DFT results

Within rev-vdW-DF2//r2SCAN+rVV10, the reaction O-H* + Ru(dmpd)2 → O-Ru(dmpd)* + Hdmpd (Ru(dmpd)2 = bis(2,4-dimethylpentadienyl)ruthenium) at a full inhibitor layer of acetic acid (bound by AcOH + OH* → C2H3O2* + H2O; 3.4 per nm²), less one molecule per cell, on amorphous SiO₂ with 4.1 OH/nm² (slab cell with a surface area of 1.45 nm²) (remark: not checked against measurements; a spectator ligand has slipped on or left its metal; one patch of a glass that a learned potential made; the slab has a lower form) is found to have a ΔE, separated reactants → adsorbed products of 0.47 eV.